DFT results

DFT (r2SCAN) run on Mn₆P₅Zr₃ in Pmmn finished: E_form = -0.9 eV per atom
DFT (r2SCAN) run on Pd₈Sb₂Te in C2/m finished: mean Bader basin volume V_Bader of Pd = 16.8 Å³, mean Bader basin volume V_Bader of Sb = 17.0 Å³, mean Bader basin volume V_Bader of Te = 19.6 Å³